- amorphous Fe0.9Nb0.05Ta0.05: r2SCAN (remark: a learned potential made the glass; some cells are partly ordered; this method failed its lab check) vibrational thermal conductivity at 300 K 0.82 W/m-K
- amorphous Fe0.62B0.28Si0.1: r2SCAN (remark: a learned potential made the glass; this method failed its lab check) vibrational thermal conductivity at 300 K 0.85 W/m-K
- amorphous Co0.56B0.35Si0.09: r2SCAN (remark: a learned potential made the glass; this method failed its lab check) vibrational thermal conductivity at 300 K 0.86 W/m-K
- amorphous Fe0.78Co0.12P0.1: r2SCAN (remark: a learned potential made the glass; some cells are partly ordered; this method failed its lab check) vibrational thermal conductivity at 300 K 0.95 W/m-K
- amorphous Co38Ni33B29: r2SCAN (remark: a learned potential made the glass; this method failed its lab check) vibrational thermal conductivity at 300 K 0.94 W/m-K
- amorphous Co0.82B0.18: r2SCAN (remark: a learned potential made the glass; this method failed its lab check) vibrational thermal conductivity at 300 K 0.93 W/m-K
- amorphous Co45B35Fe20: r2SCAN (remark: a learned potential made the glass; this method failed its lab check) vibrational thermal conductivity at 300 K 0.91 W/m-K
- amorphous Cu0.44Zr0.44Al0.08Co0.02Hf0.02: r2SCAN (remark: a learned potential made the glass; this method failed its lab check) vibrational thermal conductivity at 300 K 0.60 W/m-K
- amorphous Co0.73Ge0.13Zr0.09B0.05: r2SCAN (remark: a learned potential made the glass; this method failed its lab check) vibrational thermal conductivity at 300 K 0.84 W/m-K
- amorphous Co0.66B0.22Ta0.12: r2SCAN (remark: a learned potential made the glass; this method failed its lab check) vibrational thermal conductivity at 300 K 0.70 W/m-K
- amorphous Fe54Co18Ta18B10: r2SCAN (remark: a learned potential made the glass; this method failed its lab check) vibrational thermal conductivity at 300 K 0.58 W/m-K
- amorphous Fe69Co16Sc15: r2SCAN (remark: a learned potential made the glass; some cells are partly ordered; this method failed its lab check) vibrational thermal conductivity at 300 K 0.88 W/m-K
- amorphous Co0.7Hf0.16B0.14: r2SCAN (remark: a learned potential made the glass; this method failed its lab check) vibrational thermal conductivity at 300 K 0.62 W/m-K
- amorphous Fe0.57Co0.21Ta0.12Mo0.1: r2SCAN (remark: a learned potential made the glass; this method failed its lab check) vibrational thermal conductivity at 300 K 0.69 W/m-K
- amorphous Fe80B10Co10: r2SCAN (remark: a learned potential made the glass; this method failed its lab check) vibrational thermal conductivity at 300 K 0.97 W/m-K
- amorphous Co0.79B0.16Si0.05: r2SCAN (remark: a learned potential made the glass; this method failed its lab check) vibrational thermal conductivity at 300 K 0.92 W/m-K